Simulation summary

PBEsol run on rhombohedral RbCs₄AuP₂ (space group R3̄m) finished: mh* (harmonic average over directions) = 0.695 m_0, G_VRH = 6.95 GPa, E_VRH = 18.47 GPa, C11 = 31.19 GPa, C12 = 16.51 GPa
OFR2 run on monoclinic ordered SrLuCuSe₁.₅S₁.₅ (space group Cm) finished: mh* (harmonic average over directions) = 0.581 m_0